First-principles data

Within PBEsol, a sheet of Sb2Te5 is found to have a lattice parameter a of 4.103 Å, a cell length b of 19.28 Å and a thickness excluding van der Waals radii of 4.260 Å.

Within r2SCAN, ordered ZnS0.75Se0.25 (Pmc21) is found to have a lattice parameter a of 3.857 Å, a cell length b of 6.682 Å and a unit cell dimension c of 12.63 Å.